crystal  case  functional  remark  ⟨d_M–NH⟩ for surface μ_3-NH [Å]  mean net Bader charge of NH bridging 3 cations at the surface [e]  mean cation–NH2 bond distance for 1-fold coordinated NH2 at the surface [Å]  average Bader charge of surface NH2 bonded to 1 cation [e]  ⟨d_M–NH2⟩ for surface μ_2-NH2 [Å]  mean net Bader charge of NH2 bridging 2 cations at the surface [e]
unsupported GaN(110) film (NaCl structure, Fm-3m, 10 cation layers)  2 by 2 cell, each surface having taken up 5 H2O for every 50 Å²  r2SCAN+rVV10  not checked against measurements  1.94  -1.09  1.90  -0.59  1.98  -0.53